{"formula": "MnCoB2", "sg": "Pmc21", "case": "(010) surface, 4.0 Å film", "xc": "GGA-PBEsol", "remark": "doubtful", "spin polarisation in the vicinity of the Fermi level [%]": -21.44}
{"formula": "Fe7Ir intermetallic", "sg": "I4/mmm, no. 139", "case": "(100) surface, film 8.0 angstroms in thickness", "xc": "GGA-PBEsol", "remark": "doubtful", "spin polarisation in the vicinity of the Fermi level [%]": 4.87}
{"formula": "molybdenum vanadium selenide Mo3VSe8", "sg": "Pmm2, no. 25", "case": "neutral Va_Se (site 2 of 4), supercell of 24 atoms", "xc": "rMS-RPBEl", "spin polarisation in the vicinity of the Fermi level [%]": -9.16, "total spin magnetic moment of the cell [μB]": 1.74, "largest on-site spin moment [μB]": 1.169}
{"formula": "CoNi2Zn intermetallic", "sg": "I4/mmm, no. 139", "case": "(100) surface, film 7.1 angstroms in thickness", "xc": "LDA", "remark": "doubtful", "spin polarisation in the vicinity of the Fermi level [%]": -75.33}